First-principles data

Formula	Symmetry	System	Theory	Remark	Result	experiment
AgLiS	No. 63	-	PBEsol	-	cell volume per atom 18 Å³/atom	-
GeSi₃C₃Sn	No. 156	P = 9 GPa	GFN1-xTB (tight binding)	-	density of electronic states g(E) within roughly 0.2 eV on either side of the Fermi level 0.127 states/eV per atom	-
LuGaO₃	No. 12	-	r2SCAN	-	electron effective mass m* 0.36 m_0	-
BaPbTi₂O₆	No. 99	-	SevenNet-0+D3(BJ) (machine-learned potential)	-	ΔEf -2.8 eV/atom	-
spinel LiCr₂O₄	-	-	PBEsol	-	cell volume per atom 10 Å³/atom	-
NiAg2Al5	Pmm2	-	EAM (force field)	doubtful: it relaxed to a cell whose proportions differ from the given one's by over 8%	cell volume per atom 16 Å³/atom	-
C	-	freestanding sheet, uniaxial strain of +3% parallel to the shortest primitive vector	LCBOP (force field)	without LO-TO splitting	top zone-centre optical mode 1519 1/cm	-
Ni₂GaGe₄	No. 127	-	PBE	-	highest spin moment of any atom 0.000 Bohr magnetons	-
A15 V₃Ga	-	magnetic ordering: ferromagnetic	PBE	-	magnetic moment 0.2 Bohr magnetons per atom	-
Au₂Na₃Ag₃Se₄	No. 8	-	HSE06@PBE	-	computed lowest direct bandgap 1.361 eV	-
HfPtGe	F-43m	on the lattice of TiPtGe	PET-OMat-S+D3(BJ) (machine-learned potential)	-	longitudinal wave speed cL in a polycrystal 4.813 km s⁻¹; aggregate shear-wave velocity VS 2.216 km s⁻¹; θD^el 287.1 K	-
Li2FeTe2	P-4m2	-0.5% biaxial strain in the (001) plane	PBE	not the ground state	magnetic moment 0.8 Bohr magnetons per atom	-
CuSn₂SbF₈	No. 99	-	rev-vdW-DF2	-	ΔEf -2.0 eV/atom	-
Mg₃CuO₄	No. 221	in the Mg₃CdO₄ lattice	PBEsol	-	highest spin moment of any atom 0.001 Bohr magnetons; ν_VRH 0.220; longitudinal wave speed cL in a polycrystal 6.648 km s⁻¹; aggregate shear-wave velocity VS 3.981 km s⁻¹; θD^el 596.4 K	-
t-Se	-	-1.6% (101̄0) biaxial strain	PBE+D3(BJ)	-	unit-cell parameter c 5.051 Å; ρ 5.474 g/cm3; minimum first-shell distance around Se 2.435 Å; distance from Se to its farthest first-shell neighbor 2.443 Å; relative change in the (101̄0) interplanar spacing 2.226 %	unstrained Se (hexagonal-rhombohedral, gray, P3121): density 4.8 g/cm³; unstrained Se (metallic, hexagonal A8, P3121): a = 4.364, c = 4.959 Å (298 K)
RuFe	No. 65	-	PET-OMat-S (machine-learned potential)	-	cell volume per atom 13 Å³/atom	-